Crystal & Case & Theory & Remark & Change from spin-orbit coupling in the optical effective mass (undoped host with as many holes in rigid bands) [%] \\
\hline
crystalline germanium (Fd-3m) doped to 1.4×10²¹ cm⁻³ with substitutional vanadium (3.12 atomic percent) & periodic array of neutral dopants, at the undoped r2SCAN lattice, conduction band edge taken at L & r²SCAN & the same calculation in HSE06 missed its lab check & 9 \\